First-principles data

At the RPBE-D3//r2SCAN+rVV10 level, adsorbed AlF3 on hydroxylated alpha-Al2O3(0001), 15.3 bridging OH/nm² (coverage 0.73 × 10¹⁴ cm⁻², molecular state) (remark: not checked against measurements; counts from the monomer, though the vapour can be largely dimers) shows an E_ads (negative for stable adsorption) of -2.48 eV.
At the RPBE ΔSCF on r2SCAN+rVV10 geometries level, a C atom (bonded to H, O and 2 C) of intact adsorbed AlMe2(OiPr) on Mo(110) (clean surface) (areal coverage of 0.89 per square nanometer) (remark: its lab check passed, but had no case like this; at best metastable, as a reacted form is lower) shows a C 1s core-electron binding energy (CEBE) from E_F on a scale anchored to one measured line of 286.26 eV.
At the harmonic transition-state theory on r2SCAN+rVV10//rev-vdW-DF2 level, the reaction CH2NC* → CH2* + CN* on Si-terminated MnP-type RhSi(011) (axes b < a < c) (remark: the same calculation in rev-vdW-DF2 missed its lab check on barriers) shows a log₁₀ of the forward rate constant k_f (s⁻¹) at 200 °C of 1.0, a log₁₀ of the forward rate constant k_f (s⁻¹) at 300 °C of 3.3, a log₁₀ of the forward rate constant k_f (s⁻¹) at 400 °C of 5.0 and a log10 k_b (s⁻¹ per site, unit coverages) at 300 °C of 2.1.
According to harmonic transition-state theory on optB88-vdW//rev-vdW-DF2, the reaction cyclo[C(CH2)CCHCHCH]* → cyclo[C(CH)CCHCHCH]* + H* on Al/Sc-terminated Al3Sc(111) (remark: the same calculation in rev-vdW-DF2 missed its lab check on barriers) has a log₁₀ of the forward rate constant k_f (s⁻¹) at 200 °C of 3.6, a log₁₀ of the forward rate constant k_f (s⁻¹) at 300 °C of 5.3, a log₁₀ of the forward rate constant k_f (s⁻¹) at 400 °C of 6.5 and a log10 k_b (s⁻¹ per site, unit coverages) at 300 °C of 3.9.
At the ωB97M-V//PBE0-D3(BJ) level, the gas-phase reaction Zr(NMe2)3(NSi2H6) → Zr(NMe2)3 + NSi2H6 (NSi2H6: disilylamido) (remark: not checked against measurements) shows a BDE_298 of 472.7 kJ/mol, a Gibbs free energy of reaction at 298 K and 1 bar of 415 kJ/mol, a Gibbs free energy of reaction at 500 K and 1 bar of 375 kJ/mol and a Gibbs free energy of reaction at 700 K and 1 bar of 337 kJ/mol.
According to HSE06 + Boltzmann transport with a constant mean free path, AuCu3-type LaPd3 (DFT-r2SCAN optimised crystal structure) (remark: the same calculation in r2SCAN missed its lab check) has an ordinary R_H at 295 K (low-field limit, negative if electron-like) of 1.24 ×10⁻¹⁰ m³/C.
According to ωB97M-V//ωB97X-D3(BJ), gaseous La(NH2)2 (name: diamidolanthanum) has an E(cation//cation) − E(cation//neutral) of -0.16 eV and an E(anion, optimized) − E(anion, neutral geometry) of 0.02 eV.
At the r2SCAN-D4//PBE0-D3(BJ) level, the gas-phase reaction BiH2Me → BiH + CH4 (remark: not checked against measurements; the products need a change of spin) shows a single-step enthalpy barrier at 298 K of 144.7 kJ/mol.
At the HSE06 on r2SCAN geometries level, an O atom (bonded to 1 Ga and 2 Zn; 2.97 Å from the defect) at an O vacancy holding two H (charge 0; as two H on metals; the missing O was bonded to 2 In and 2 Zn; nearest metals In at 2.0 Å, Zn at 2.2 Å, In at 2.3 Å, Zn at 2.5 Å and Zn at 3.5 Å) in amorphous InGaZnO4 with a low mass density of 5.53 g cm⁻³ (remark: such values missed their lab check; a learned potential made the glass) shows a ¹⁷O quadrupole coupling constant (C_Q) of 3.93 MHz.
At the r2SCAN + defect scattering theory level, Al on Mo's site in Al5Mo (R-3c) (remark: not checked against measurements) shows an isotropic average of the dilute-limit defect resistivity per at.% of 68.3 μΩ cm per at.%, a specific residual resistivity along the a axis (dilute limit) of 71.6 μΩ cm per at.% and a specific residual resistivity along the c axis (dilute limit) of 61.8 μΩ cm per at.%.
At the HSE06 on r2SCAN+rVV10 geometries level, HfO2:Ca (Pca2₁, 3.12% cation-site substitution, 1.56% of O sites vacant for charge balance) (film orientation (001), biaxial strain -3%, one Hf31CaO63 SQS, switching path: uniform, via tetragonal) shows a computed bandgap energy (at the transition state) of 5.56 eV.
At the r2SCAN+rVV10 level, the etch step (*Si)2(*SiH)Si(NH2) + HCl(g) → (*Si)2(*SiH)SiCl + NH3(g) (HCl replacing NH2) on Si(100)-(2×1) surface with one NH2 and one H per dimer (all NH2 on the same side of the dimer row) (in-plane cell area of 1.18 nm²) shows an equilibrium length of the product's new Si-Cl bond of 2.11 Å.